Formula; Space group; Case; Method; Result
BaPd2P2; P4/mmm; La substituting for Ba, 25% La; PBE; "lattice constant a 4.262 Å; lattice constant c 5.577 Å; mean distance from the doped site to its 16 nearest neighbours 3.424 Å; change in volume per atom -3.748 %"
trigonal PtCo2Si6(10-10) slab; No. 164; 9.9-Å-thick slab; PBEsol; theoretical band gap 0.00 eV